Computed values

We ran GW (G0W0 from PBE) on RbLiSe in P4/nmm (on the lattice of KLiSe) and found that its computed smallest direct gap is 4.452 eV. When trigonal CsKRb2Te2 in P-3m1 is calculated with WC, the CBM effective mass is 0.23 m0. We ran optPBE-vdW on cubic Mg6Ga2N in Fm-3m and found that its cell volume per atom is 18.0 Å^3/atom. When ZrTiZn in I4mm is calculated with r2SCAN, the ρ is 6.203 g/cc, the mean nearest-neighbour (NN) spacing is 2.803 Å, the cell length a is 3.167 Å, the c-axis length is 10.91 Å and the average distance from the Zn site to its 12 nearest neighbors is 2.948 Å. When rhombohedral Ga3AlAs3Sb in R3m is calculated with r2SCAN, the directionally averaged hole effective mass (harmonic mean) is 0.128 m0. We ran r2SCAN on monoclinic InGa2AlN2As2 in Pm (at 6 GPa) and found that its cell length a is 6.276 Å, its lattice parameter b is 3.502 Å, its c-axis length is 6.285 Å, its ρ is 5.798 g/cc, its mean nearest-neighbour (NN) spacing is 2.097 Å and its shortest bond length from As to its first coordination sphere is 2.310 Å. We ran PBEsol on monoclinic Fr2Ga2Sb2O in C2/m (remark: without LO-TO splitting) and found that its highest optical phonon frequency at Γ is 610 cm-1. When trigonal Ni2Ga2Sn in P-3m1 (biaxially strained by -3% in the (0001) plane) is calculated with HSE03 (remark: without LO-TO splitting), the highest optical phonon frequency at Γ is 246 cm-1. When orthorhombic La2Mn2O3Te2 in Immm is calculated with optB86b-vdW, the highest spin magnetic moment among all atomic sites is 4.080 μ_B. When Sr2Ca2Mg2Sb2AsP in Cm is calculated with MACE-MPA-0 (machine-learned potential), the polycrystalline transverse sound velocity is 2.490 km s⁻¹ and the Θ_D (elastic) is 268.6 K. When monoclinic Sr2Pt2Si3Ge3 in C2 is calculated with AM05, the N(E) within ~0.4 eV of E_F is 0.303 states/eV per atom. When hexagonal chromium nitride in P-6m2 (lattice fixed to that of MoN) is calculated with HSE06, the N(E) within ~0.2 eV of E_F is 0.145 states/eV per atom, the spin polarization near E_F is 100 % and the highest spin magnetic moment among all atomic sites is 1.266 μ_B. As measured, unstrained CrN (orthorhombic, Pnma) has an ordered moment of 2.4 μB (for Cr). When orthorhombic SrMgZn2Ga in Imm2 is calculated with PBEsol, the lowest zone-centre optic mode frequency (negative when imaginary) is 92.25 cm-1, the EPC constant λ is 0.496 and the electron mean free path at 300 K is 6.664 nm. When tetragonal LiGaSiSe4 in I-4 is calculated with PBEsol (remark: without LO-TO splitting), the highest optical phonon frequency at Γ is 425 cm-1. When EuMnCoP2 in I-4m2 is calculated with PBEsol, the net magnetization is 1.36 μ_B/atom. When cubic Co7Al in Fm-3m (+1.5% strain applied along the [001] axis) is calculated with r2SCAN, the ρ is 8.192 g/cc, the mean nearest-neighbour (NN) spacing is 2.489 Å, the shortest bond length from Al to its first coordination sphere is 2.489 Å, the longest center-to-vertex distance in the Al coordination polyhedron is 2.516 Å and the mean transverse normal strain is -0.657 %. When tetragonal V8Pd in I4/mmm (at 1.5 GPa) is calculated with r2SCAN, the lowest zone-centre optic mode frequency (negative when imaginary) is 146.2 cm-1. When cubic TiCuZnIn in F-43m is calculated with BEEF-vdW, the average Fermi velocity is 2.707 10⁵ m/s. When trigonal InGaPAs in P3m1 is calculated with PBEsol, the lowest zone-centre optic mode frequency (negative when imaginary) is 33.28 cm-1. When GaNbO4 in P2/c is calculated with SevenNet-l3i5 (machine-learned potential), the lowest zone-centre optic mode frequency (negative when imaginary) is 122.5 cm-1. We ran OFR2 on ZnYScAl in F-43m and found that its formation energy is -0.41 eV atom⁻¹. We ran r2SCAN on monoclinic ordered Si0.5Ge0.5 in P2_1 (-2% strain applied along the [100] axis) and found that its lowest zone-centre optic mode frequency (negative when imaginary) is 74.48 cm-1, its average high-frequency dielectric constant is 21.36 and its long-wavelength index of refraction (isotropic average) is 4.621. We ran WC on orthorhombic CoCu5 in Cmmm (lattice fixed to that of PdCu5) and found that its N(E) within ~0.2 eV of E_F is 0.844 states/eV per atom, its spin polarization near E_F is -64.84 % and its highest spin magnetic moment among all atomic sites is 1.437 μ_B. When PbSnSSe in P2/m is calculated with r2SCAN, the shortest bond length from Sn to its first coordination sphere is 2.965 Å and the longest center-to-vertex distance in the Sn coordination polyhedron is 2.969 Å. When cubic ordered Mg0.5Zn0.5Y in Fm-3m is calculated with PBEsol, the N(E) within ~0.2 eV of E_F is 1.107 states/eV per atom, the average Fermi velocity is 2.521 10⁵ m/s, the VRH shear modulus G is 26.11 GPa, the E_VRH is 67.17 GPa, the C11 is 69.39 GPa and the C12 is 43.84 GPa. When Ru4PtNi in Cmmm is calculated with r2SCAN, the bulk modulus B is 289 GPa. When rhombohedral MgZn4SSe4 in R3m is calculated with r²SCAN+rVV10+SOC, the computed smallest direct gap is 1.863 eV. We ran r²SCAN50 on HgSb2S4 in C2/m and found that its computed energy band gap is 4.18 eV. We ran PBEsol+U on ZnAl2Se4 in I-42m (-2% biaxial strain in the (110) plane) and found that its E_strained − E_unstrained is 6.538 meV/atom and its direction-averaged in-plane stress σ_ip (positive for tension) is -2.241 GPa. We ran r2SCAN on Ni3Sn4 in C2/m (at 20 GPa) and found that its N(E) within ~0.2 eV of E_F is 0.325 states/eV per atom. We ran r2SCAN on Ti3GaN in P4/mbm and found that its cell volume per atom is 13.7 Å^3/atom. We ran PBEsol+D3(BJ) on K3HCl2 in P-3m1 (+1.5% uniaxial strain along [11-20]) and found that its average high-frequency dielectric constant is 2.488 and its long-wavelength index of refraction (isotropic average) is 1.577.